crystal, symmetry, case, method, remark, result
"[1-100](11-24) symmetric tilt GB (tilt axis, then GB plane) in hcp Ti", -, -, r²SCAN, -, shortest Ti-Ti contact 2.74 Å
clean amorphous InGaZnO4 surface, -, lateral cell area of 1.16 nm², r²SCAN+rVV10, one patch of a glass that a learned potential made, "valence band edge of the top half of the slab, referenced to the vacuum level -7.22 eV; LUMO level of the upper half of the slab relative to vacuum -5.30 eV"
AlCl₂/Rh(211) adsorption system, -, -, rev-vdW-DF2, "some starts fell apart, so it may be short-lived", adsorbate net charge from Bader charge analysis 0.78 e; work function change upon adsorption at one adsorbate per 1.07 nm² 0.09 eV; highest-frequency harmonic mode of the adsorbate 455 cm⁻¹
amorphous HfO2 surface with an OH density of 6.7 nm⁻², -, "reaction O-H* + Hf(MeCp)2Me(OMe) → O-Hf(MeCp)2(OMe)* + CH4 (Hf(MeCp)2Me(OMe) = methoxo(methyl)bis(methylcyclopentadienyl)hafnium) at a full inhibitor layer of butanethiol (bound by BuSH + OH* → C4H9S* + H2O; 3.3 per nm²), lateral cell area: 1.19 nm²", r²SCAN+rVV10, "a surface atom is drawn up, over an unknown barrier; an unconfirmed saddle; one patch of a glass that a learned potential made", atoms-in-molecules (AIM) charge of the reacting O atom at the transition state -1.31 e; atoms-in-molecules (AIM) charge of the reacting H atom at the transition state 0.51 e; atoms-in-molecules (AIM) charge of the reacting Hf atom at the transition state 2.37 e; atoms-in-molecules (AIM) charge of the reacting C atom at the transition state -0.46 e
amorphous In-Ga-Zn oxide (In:Ga:Zn = 1:2:1), -, "Ga atom (with a share of the trapped electrons; neighbours O at 1.83, 1.86 and 1.89 Å; nearest metal In at 2.70 Å; 4.4 Å from the defect) at interstitial H (charge -1; as a hydroxyl; nearest metals In at 2.6 Å, Ga at 2.6 Å, In at 2.6 Å, Ga at 2.9 Å and Ga at 3.3 Å)", r²SCAN, "such values missed their lab check; a learned potential made the glass; metals trap two of the electrons, and in HSE06 such forms are almost never as stable as charge +1; includes a lasting rearrangement of the glass", gallium-71 quadrupolar coupling C_Q -9.0 MHz; asymmetry parameter η of the electric field gradient tensor 0.44
Si42C10O64 model of amorphous silicon oxycarbide containing 9 at.% carbon and no hydrogen, -, "one CO molecule, one cell's bottleneck, ring atoms: 12 Si + 1 C + 11 O, center to nearest atom of undisturbed glass: 2.84 Å, shortest contact: C–O 2.85 Å", PBE0-D3(BJ) on r²SCAN+rVV10 geometries, "not checked against measurements; the glass is a bond-switching model; for the intact gas, which may also react with the glass", "overall permeation barrier along the optimal minimum-energy path (MEP) through the glass, referenced to the isolated gas species -0.15 eV; bottleneck energy of the easiest diffusion path through the glass, relative to the most stable site 0.19 eV"
a-In-Ga-O (In:Ga = 1:5) containing an O_i defect, -, "charge -2, as an oxide ion, with O bonded to Ga at 1.91 Å, Ga at 1.91 Å, In at 2.04 Å", r²SCAN, a learned potential made the glass, highest harmonic vibrational frequency of the defect atoms (host fixed) 673 cm⁻¹; Bader partial charge on that oxygen -1.30 e
CoSi, "P213, #198", vacant Co site, LAK + defect scattering theory, "not checked against measurements; only the initial slope, as a whole at.% may add far less", residual resistivity per atomic percent in the dilute limit 176 μΩ cm per at.%